DFT results

* ordered Ba1.5Ca0.5PN3 [P-3m1]: DFT-r2SCAN (remark: elastically unstable) calculated density 4.47 g/cm3